DFT results

[PET-OMat-S+D3(BJ) (machine-learned potential)] VSnO4 [Cmmm]: volume = 11.3 Å3/atom